HSE06 hybrid DFT run on α-aluminum(III) oxide, substitutional magnesium impurity at the aluminum site paired with a substitutional carbon impurity at the aluminum site (Mg_Al–C_Al), charge +1, spin 1/2, about C1 symmetry, nucleus: Al with 6 O at 1.86 to 1.96 Å, 1.91 Å from the atom with the most spin (remark: the isotropic part lacks core polarization) finished: principal ²⁷Al hyperfine value (smallest in size) = -14.0 MHz, principal ²⁷Al hyperfine value (middle in size) = -17.2 MHz, principal ²⁷Al hyperfine value (largest in size) = -17.4 MHz